According to hybrid DFT (HSE06), Rb3BiO3 in P213 has a calculated least direct gap of 4.39 eV and a calculated band gap with spin-orbit coupling of 4.28 eV.